Computed values

HSE06 predicts that Y on Hf's site next to interstitial H in HfO2 [Pca21] (charge -1, spin 1/2, about C1 symmetry, nucleus: O with 4 Hf at 2.10 to 2.27 Å and 1 H at 2.29 Å, 2.29 Å from the atom with the most spin) (remark: this charge is never the stable one; the electron may be partly the host's own) has a Fermi contact hyperfine coupling a_iso of ¹⁷O of -25.2 MHz, a ¹⁷O anisotropic hfi parameter (A∥ − a)/2 of -6.00 MHz, a ¹⁷O quadrupole coupling constant of -1.34 MHz, an EFG asymmetry parameter η of 0.42, a spin-up minus spin-down electron count in the atom's Voronoi cell of 0.037 electrons and a local s-channel spin population (PAW-sphere projection) of 0.003 electrons. PBEsol on HSE06 geometries predicts that the N(O)-V(Al) complex in theta-Al2O3 [C2/m, no. 12] (charge +3, spin 1/2, on the Al site with 4 O at a mean 1.77 Å and the O site with 3 Al at a mean 1.83 Å, about Cs symmetry, nucleus: O with 3 Al at 1.76 to 1.86 Å, 2.99 Å from the atom with the most spin, mean of 2 alike) has a Fermi contact hyperfine coupling a_iso of ¹⁷O of -4.81 MHz, a ¹⁷O anisotropic hfi parameter (A∥ − a)/2 of -2.08 MHz, a ¹⁷O quadrupole coupling constant of 3.34 MHz and a spin-up minus spin-down electron count in the atom's Voronoi cell of 0.011 electrons. HSE06 predicts that the Al(Si)-Sn(Si) complex in α-quartz SiO2 [P3_221, no. 154] (charge +1, spin 1, about C1 symmetry, nucleus: O with 1 Al at 1.81 Å and 1 Sn at 2.05 Å, with the most spin) (remark: HSE06, which gave the structure, may spread the hole too far) has a Fermi contact hyperfine coupling a_iso of ¹⁷O of -23.3 MHz, a ¹⁷O anisotropic hfi parameter (A∥ − a)/2 of -64.9 MHz, a ¹⁷O quadrupole coupling constant of -14.1 MHz, an EFG asymmetry parameter η of 0.48, a spin-up minus spin-down electron count in the atom's Voronoi cell of 0.889 electrons and a local s-channel spin population (PAW-sphere projection) of 0.012 electrons. DD-PBE0 on HSE06 geometries gives a vanadium-for-Zr substitution in monoclinic ZrO2 [P2_1/c, no. 14] (charge -2, spin 3/2, about C1 symmetry, nucleus: O with 2 Zr at 2.00 to 2.03 Å and 1 V at 2.09 Å, 2.09 Å from the atom with the most spin) a Fermi contact hyperfine coupling a_iso of ¹⁷O of 1.60 MHz, a ¹⁷O anisotropic hfi parameter (A∥ − a)/2 of 0.52 MHz, a ¹⁷O quadrupole coupling constant of -0.53 MHz and a spin-up minus spin-down electron count in the atom's Voronoi cell of 0.033 electrons. DD-PBE0 on HSE06 geometries gives the W(Hf)-V(Zr) complex in HfZrO4 [Pc, no. 7] (polar orthorhombic phase, Hf and Zr in alternate (001) planes, charge -1, spin 1/2, about C1 symmetry, nucleus: O with 1 Hf at 2.12 Å, 1 Zr at 2.13 Å and 1 O at 2.22 Å, with the most spin) (remark: this charge is never the stable one) a Fermi contact hyperfine coupling a_iso of ¹⁷O of -41.9 MHz, a ¹⁷O anisotropic hfi parameter (A∥ − a)/2 of -122 MHz, a ¹⁷O quadrupole coupling constant of -13.4 MHz and a spin-up minus spin-down electron count in the atom's Voronoi cell of 0.804 electrons. PBEsol on HSE06 geometries gives the C(O)-Li(Ga) complex in monoclinic Ga2O3 (charge +1, spin 1/2, on the Ga site with 6 O at a mean 2.00 Å and the O site with 4 Ga at a mean 2.01 Å, about Cs symmetry, nucleus: O with 1 C at 1.39 Å and 1 Ga at 1.90 Å, 1.39 Å from the atom with the most spin, mean of 2 alike) (remark: this charge is never the stable one) a Fermi contact hyperfine coupling a_iso of ¹⁷O of -16.9 MHz, a ¹⁷O anisotropic hfi parameter (A∥ − a)/2 of -15.6 MHz, a ¹⁷O quadrupole coupling constant of -8.13 MHz and a spin-up minus spin-down electron count in the atom's Voronoi cell of 0.097 electrons.